Relaxed structures from a DFT study of interstitial O near the interface of amorphous HfO2 on amorphous InGaZnO4

They can include metastable forms and reference structures, such as a clean host or a free molecule. Learned potentials proposed many of the starting structures, and made any amorphous part.

A periodic cell (Ga40Hf80In40O321Zn40, charge -1, net moment 1 μB), relaxed in HSE06:
521
Lattice="11 11 0 -11 11 0 0 0 26.3517" pbc="T T T"
O 7.827 12.026 0.043
O 2.538 12.105 0.041
O -4.924 8.444 0.103
O 6.051 8.373 0.108
O -3.136 12.052 0.082
In -9.298 9.358 0.236
In 1.687 9.141 0.261
O 4.391 5.663 0.421
O 4.378 16.785 0.419
O 5.111 11.044 0.463
O -5.852 11.134 0.482
O 3.461 8.241 0.649
Ga 0.86 4.313 0.714
O -7.571 8.328 0.652
Ga 0.903 15.391 0.724
In -1.531 2.149 0.853
O -0.627 5.56 0.906
In -1.484 13.19 0.86
O -0.588 16.661 0.901
Zn -5.762 13.049 1.012
Zn 5.122 12.991 0.988
O 0.177 7.913 1.146
O 0.173 19.03 1.126
O -3.303 9.783 1.526
O 7.623 9.777 1.504
Zn -4.02 7.506 1.586
Zn 6.972 7.486 1.582
O -3.822 5.427 1.67
O -3.808 16.418 1.664
In -1.261 9.538 1.848
In -6.156 9.596 1.797
In 4.827 9.552 1.834
O 0.8 10.271 1.825
O -10.257 10.331 1.866
In -9.104 12.061 1.91
In -1.325 20.585 1.857
O 0.795 2.864 2.019
O 1.857 5.369 1.955
Zn 7.231 11.59 2.036
In 1.858 12.087 2.046
O 1.86 16.442 1.983
Zn -3.714 11.6 2.063
O 0.852 13.957 2.059
Ga -2.017 5.498 2.248
In 3.658 6.574 2.154
O -7.345 13.17 2.219
Ga -1.997 16.53 2.208
In 3.628 17.654 2.177
O -2.224 7.43 2.332
O 3.681 13.179 2.336
O 6.589 13.423 2.329
O -2.233 18.455 2.32
O -4.381 13.435 2.38
Ga 0.663 6.731 2.495
Ga 0.633 17.812 2.456
O 9.228 11.883 2.633
O -1.749 14.697 2.621
O -1.783 3.658 2.652
O -1.74 11.93 2.675
O 5.344 7.734 2.78
O -5.647 7.779 2.764
O -7.784 10.469 2.828
Zn 6.117 15.209 2.805
Zn 2.929 3.79 2.905
O 3.219 10.43 2.88
Zn 2.916 14.823 2.919
Zn -4.812 15.234 2.891
O 2.002 7.811 3.096
O 1.971 18.868 3.113
O 5.863 10.844 3.406
O -5.132 10.857 3.392
O 4.503 4.901 3.477
O 4.5 15.945 3.46
Ga 1.645 9.59 3.57
Ga -9.356 9.652 3.567
O -0.537 16.966 3.643
O -0.531 5.913 3.656
Zn -6.75 11.949 3.711
In 0.086 3.829 3.799
Zn 4.255 11.92 3.759
Zn -2.835 13.474 3.816
Zn 8.083 13.455 3.805
In 0.096 14.903 3.817
O -0.695 9.296 3.913
O -0.755 20.321 3.921
O -9.785 11.62 4.108
O 1.202 11.597 4.112
O -3.335 5.976 4.534
In -1.894 7.601 4.513
O -3.357 16.985 4.537
In -1.911 18.61 4.512
O 1.978 4.032 4.593
In -0.825 11.372 4.594
In 10.18 11.388 4.586
O 1.986 15.062 4.627
In -5.208 7.162 4.709
In 5.769 7.164 4.742
Ga -4.167 10.369 4.849
Ga 6.84 10.368 4.857
O 3.668 6.837 4.985
O -3.731 8.635 4.983
O 7.253 8.631 5.001
O 3.686 17.876 4.95
O 6.764 14.242 5.069
O -4.194 14.255 5.053
O -0.782 2.626 5.211
O 8.169 11.661 5.241
O -0.789 13.656 5.195
O -2.824 11.64 5.255
O 2.03 9.41 5.438
O -8.943 9.453 5.431
O -7.254 12.709 5.407
O 3.725 12.662 5.453
In 3.618 4.836 5.556
In 3.631 15.881 5.553
Ga -3.753 4.801 5.885
Ga -3.745 15.81 5.897
Ga -7.999 8.049 6.135
In -8.988 11.625 6.091
In 2.002 11.596 6.106
Zn -5.553 13.155 6.061
Zn 5.414 13.152 6.096
Ga 2.991 8.021 6.16
O -5.366 5.624 6.3
O -5.029 11.081 6.331
O 5.975 11.076 6.341
O -5.371 16.597 6.317
O -1.098 7.498 6.463
O -0.053 10.743 6.499
O -1.097 18.503 6.458
O -0.052 21.745 6.495
O 4.735 8.475 6.746
Zn 0.371 19.798 6.748
O -6.264 8.489 6.751
Zn 0.368 8.789 6.764
Ga -0.368 14.048 6.944
Ga -0.369 3.044 6.953
Ga -3.265 11.967 7.092
Ga 7.731 11.973 7.087
O 0.052 4.759 7.444
O -2.69 4.891 7.4
O 1.801 7.43 7.41
O 0.064 15.761 7.436
O -2.675 15.896 7.402
O 1.806 18.434 7.37
Ga 4.866 10.147 7.484
Ga -6.135 10.159 7.484
O 0.995 1.917 7.609
O 3.273 4.508 7.575
Ga -1.259 6.088 7.586
O 0.988 12.913 7.611
O 3.295 15.525 7.57
Ga -1.243 17.093 7.58
Zn -5.452 6.974 7.723
Zn 5.544 6.96 7.728
O -7.876 10.727 7.71
O 3.117 10.69 7.712
O -4.53 13.235 7.715
O 6.465 13.231 7.728
O -1.815 2.166 7.774
O -1.81 13.165 7.767
Zn 1.726 5.607 8.101
O -2.554 10.594 8.093
O 8.441 10.592 8.081
Zn 1.739 16.617 8.082
In -0.616 11.385 8.44
In 10.381 11.377 8.43
O -3.823 7.291 8.698
O 7.17 7.288 8.699
O 0.575 9.533 8.843
O 0.585 20.534 8.836
In -3.208 3.455 8.931
In -3.204 14.457 8.925
O -5.262 10.418 9.051
O 5.732 10.408 9.054
Zn 2.026 2.262 9.165
Zn 2.027 13.261 9.161
Ga 4.195 4.536 9.254
O 4.495 6.434 9.261
O -0.777 6.663 9.332
In -3.457 9.198 9.277
In 7.542 9.197 9.273
Ga -8.64 10.002 9.258
Ga 2.355 9.988 9.266
Ga 4.196 15.543 9.259
O 4.505 17.445 9.262
O -0.765 17.669 9.325
Zn -5.501 12.397 9.456
Zn 5.499 12.391 9.461
O 3.928 13.69 9.55
O -7.071 13.689 9.556
O -7.38 8.912 10.014
O 3.614 8.9 10.022
O -4.901 15.483 9.993
O 6.097 15.487 9.999
O 2.382 5.396 10.116
Ga -0.121 8.32 10.065
O 2.395 16.402 10.106
Ga -0.114 19.326 10.061
O -8.853 11.471 10.285
O 2.141 11.467 10.281
O -3.825 12.963 10.293
O 7.169 12.965 10.302
O -0.915 11.908 10.401
O 10.085 11.901 10.391
In -4.685 6.603 10.55
Ga 3.141 7.131 10.546
Ga 3.149 18.14 10.543
O -2.015 3.963 10.622
In 6.312 6.598 10.55
O -1.74 9.015 10.604
O -1.992 14.962 10.598
O -1.738 20.012 10.595
Ga -1.398 5.687 10.79
Ga -1.388 16.689 10.777
O 1.346 2.757 10.946
O 1.351 13.758 10.943
O 1.37 7.893 11.069
O -4.533 8.777 11.088
O 6.468 8.771 11.086
Ga -6.097 9.847 11.106
Ga 4.902 9.838 11.106
O 1.38 18.901 11.061
O -5.974 11.675 11.305
O 5.019 11.666 11.302
In -2.676 11.68 11.379
In 8.331 11.689 11.381
Ga 1.686 4.41 11.637
O -2.843 6.439 11.618
Zn -10.362 11.623 11.555
Zn 0.641 11.608 11.558
In -7.627 12.849 11.574
In 3.373 12.849 11.57
Ga 1.7 15.412 11.626
O -2.839 17.43 11.606
Zn -4.232 14.356 11.698
Zn 6.783 14.374 11.703
O -0.021 5.21 11.907
O -6.464 6.736 11.87
O 4.529 6.731 11.867
O -0.007 16.214 11.89
O 3.482 14.921 12.149
O 3.465 3.917 12.163
In -1.143 3.255 12.492
In -2.422 8.452 12.545
In -1.134 14.244 12.459
In -2.425 19.452 12.534
O 0.281 9.949 12.567
O 0.282 20.957 12.559
O -6.765 9.426 12.791
O 4.233 9.419 12.792
Ga 4.446 5.227 12.888
O -3.063 13.178 12.894
O 7.935 13.182 12.904
Ga 4.455 16.229 12.889
Ga 1.045 19.333 12.948
Ga 1.038 8.321 12.957
O -2.93 10.509 13.012
O 8.071 10.511 13.008
O -4.835 15.528 13.137
O -0.227 1.572 13.188
O -0.224 12.568 13.185
O 6.178 15.54 13.152
O -8.367 12.028 13.32
O 2.632 12.027 13.318
O -0.62 18.491 13.334
O 1.996 6.701 13.448
O -0.625 7.487 13.36
O 2.004 17.711 13.433
Zn -5.472 8.283 13.506
Zn 5.528 8.281 13.511
O 1.143 3.921 13.596
O 1.159 14.921 13.579
Zn -3.255 5.809 13.734
Zn -3.256 16.795 13.695
O -3.772 7.647 13.842
O 7.227 7.636 13.823
O -1.623 4.622 14.001
Zn -0.706 10.729 13.965
Zn 10.288 10.73 13.957
O -1.61 15.613 13.968
Hf 0.217 5.734 14.14
Zn -7.735 10.336 14.148
Zn 3.261 10.329 14.146
Hf 0.223 16.737 14.108
Hf 1.429 2.127 14.473
Hf 1.425 13.131 14.462
Hf -3.571 11.973 14.629
Hf 7.421 11.977 14.634
O 4.252 5.526 14.713
O 1.838 8.859 14.739
O 4.252 16.526 14.713
O 1.845 19.868 14.73
O -5.338 13.261 15.077
O 5.651 13.267 15.075
Hf 2.981 7.149 15.266
O -6.283 8.215 15.331
O 4.709 8.218 15.332
Hf 2.983 18.157 15.257
O -2.025 10.897 15.384
O 8.969 10.897 15.38
Hf -5.34 15.24 15.4
Hf 5.661 15.244 15.405
O -10.33 11.323 15.51
O 0.668 11.321 15.517
O -3.658 16.185 15.635
O -3.664 5.202 15.687
O -4.898 10.832 15.724
O 6.088 10.836 15.719
O -2.556 13.36 15.715
O 8.431 13.363 15.727
O 1.641 5.678 15.824
O -8.121 13.624 15.846
O 2.868 13.631 15.84
O 1.638 16.684 15.797
O 0.093 2.791 15.934
O -0.799 6.014 15.925
O 0.095 13.797 15.926
O -0.807 17.023 15.884
O 3.344 10.748 16.048
O -7.646 10.748 16.054
Hf -1.813 4.273 16.209
Hf -1.819 15.28 16.169
Hf -6.459 12.261 16.534
Hf 4.509 12.274 16.523
Hf -0.998 1.16 16.576
Hf -0.993 12.163 16.58
Hf -9.681 9.746 16.718
Hf 1.308 9.734 16.72
Hf -5.147 9.035 16.785
Hf 5.84 9.045 16.785
O 7.516 8.057 16.926
O -3.467 8.061 16.953
O 2.403 7.859 17.134
O 2.401 18.867 17.126
O -0.195 19.274 17.107
O -0.189 8.255 17.156
O -5.602 15.279 17.333
O 5.368 15.267 17.332
Hf 0.586 17.421 17.413
Hf 1.773 3.349 17.487
Hf 0.604 6.405 17.46
Hf 1.753 14.354 17.476
O -0.126 15.355 17.633
O -0.112 4.33 17.653
O -0.521 10.601 17.82
O 10.494 10.61 17.808
O -5.895 7.407 17.912
O 5.097 7.407 17.908
O -2.696 15.634 17.932
O -2.688 4.613 17.968
O -5.133 12.46 18.043
O 5.825 12.462 18.038
Hf -1.955 19.76 18.128
Hf -4.245 6.101 18.164
Hf -1.944 8.749 18.175
Hf -4.259 17.117 18.169
O -1.654 1.97 18.307
O 2.264 10.259 18.342
O -1.675 12.982 18.297
O -7.508 13.278 18.256
O 3.447 13.283 18.256
O -8.728 10.27 18.351
O 2.11 5.14 18.549
O -5.875 9.919 18.523
O 5.102 9.91 18.525
O 7.958 10.404 18.543
O 2.092 16.166 18.524
O -3.016 10.402 18.601
O 1.003 12.977 18.633
O 1.056 1.982 18.667
Hf -7.438 8.514 19.02
Hf 3.537 8.494 19.021
O -2.877 7.168 19.216
Hf -5.759 14.198 19.153
Hf 5.193 14.204 19.15
O -2.879 18.204 19.2
Hf -1.155 3.757 19.317
O -0.41 6.102 19.329
Hf -1.188 14.786 19.275
O -0.414 17.193 19.284
Hf 9.669 11.39 19.649
O -5.161 5.271 19.693
O 1.662 7.746 19.684
Hf 6.294 11.248 19.747
Hf -1.302 11.434 19.653
Hf -8.411 11.843 19.683
Hf 2.516 11.83 19.693
O -5.158 16.286 19.696
O 1.678 18.808 19.686
Hf -4.653 11.242 19.779
O -1.011 8.913 20.004
O -1.012 20.023 19.951
O -4.139 13.485 20.173
O 6.811 13.482 20.166
Hf 1.381 16.813 20.342
Hf 1.391 5.75 20.384
O -6.417 12.265 20.366
O 4.521 12.258 20.363
O -2.359 4.741 20.548
O -2.381 15.783 20.506
O 4.257 7.579 20.65
O -7.969 9.935 20.614
O 2.969 9.899 20.619
O 0.535 11.132 20.572
O -10.463 11.182 20.618
O 0.44 4.005 20.719
O -6.727 7.597 20.657
O -1.296 13.233 20.745
O 0.388 15.107 20.679
O -1.289 2.171 20.763
O -6.804 14.803 20.788
O 4.146 14.834 20.775
Hf -1.732 6.655 20.92
O 8.09 11.159 20.909
Hf -1.739 17.675 20.901
O -2.84 11.174 20.958
Hf 0.802 20.139 21.043
Hf 0.813 9.106 21.058
O 5.975 9.914 21.434
O -8.695 12.982 21.391
O 2.221 13.024 21.361
O -4.961 9.922 21.454
Hf 4.68 5.705 21.595
Hf 4.665 16.711 21.586
Hf -3.505 3.533 21.734
Hf -3.435 14.53 21.74
O 0.162 18.059 21.723
O 0.169 6.98 21.758
O -3.081 18.816 21.848
Hf 0.405 2.193 21.855
O -3.031 7.832 21.883
Hf 0.354 13.364 21.905
O 2.558 5.896 21.982
O 2.538 16.944 21.961
O -4.489 5.217 22.267
Hf -6.771 9.24 22.25
Hf 4.188 9.197 22.26
Hf -6.841 13.323 22.321
Hf 4.084 13.321 22.305
O -4.468 16.177 22.273
Hf -2.987 9.781 22.432
Hf 7.882 9.766 22.38
O 2.088 8.635 22.621
O -0.843 9.57 22.614
O 2.09 19.7 22.597
O -0.949 20.563 22.56
O -6.916 11.235 22.845
O 3.987 11.204 22.832
O -2.026 16.631 22.829
O -2.048 5.612 22.87
O -4.791 13.402 22.888
O 6.111 13.425 22.862
O 5.115 7.318 23.05
O -5.872 7.412 23.086
O 4.174 4.264 23.207
O -2.239 13.906 23.25
O 4.15 15.312 23.188
O -2.366 2.875 23.26
O 0.427 11.992 23.422
Hf 1.54 17.975 23.43
O 0.604 0.784 23.452
O 0.362 3.333 23.516
Hf -3.744 6.722 23.547
Hf 1.502 6.908 23.477
O 0.427 14.551 23.514
Hf -3.739 17.7 23.537
O 8.447 11.095 24.003
O -3.67 8.746 24.128
O 7.228 8.738 24.094
O -2.405 11.088 24.075
O 3.19 13.129 24.191
Hf -1.328 4.353 24.335
O -7.733 13.11 24.295
O 4.124 9.216 24.44
Hf -0.406 10.409 24.43
Hf 10.351 10.415 24.37
Hf -1.289 15.46 24.354
O -7.015 9.29 24.492
O 0.094 5.887 24.628
O -4.834 11.277 24.582
O 6.026 11.322 24.583
Hf -3.613 12.94 24.555
Hf 7.214 12.977 24.579
O 0.1 17.081 24.595
O 2.967 6.317 24.698
O 2.98 17.399 24.665
O -5.115 5.847 24.875
O 0.56 8.391 24.851
Hf 3.966 11.213 24.861
Hf -6.841 11.252 24.879
O -5.073 16.829 24.879
O 0.597 19.673 24.895
Hf 1.19 2.026 25.002
Hf 1.201 13.109 25.024
O 1.873 10.6 25.106
Hf 4.007 15.413 25.15
Hf 3.983 4.321 25.17
O -2.477 17.319 25.231
O -2.533 6.308 25.262
Hf 4.617 7.393 25.274
Hf -6.4 7.459 25.311
O -2.772 3.551 25.634
O -2.743 14.564 25.608
O -5.444 14.073 25.743
O 5.518 14.076 25.741
Hf -3.629 10.017 25.779
Hf 7.2 10.016 25.756
O -0.235 0.782 25.913
O -0.271 3.295 25.942
Hf -0.856 7.19 25.861
O -1.608 9.241 25.929
O 2.248 14.832 25.934
Hf -0.854 18.311 25.859
O -1.743 20.246 25.875
O 2.234 3.665 25.993
O -0.253 11.882 25.964
O -0.243 14.401 25.956
O -8.629 11.396 26.109
Zn -4.127 4.831 26.213
Zn -4.169 15.759 26.231
